Computed values

Sn-doped Σ9 (221)[1-10] symmetric tilt grain boundary in bcc Mo, substitutional at Mo site, 3.36 solute atoms/nm² by r2SCAN => closest Sn-Mo approach 2.83 Å, Bader charge on the tin solute -0.08 e, GB expansion along the plane normal, referenced to the clean GB 0.14 Å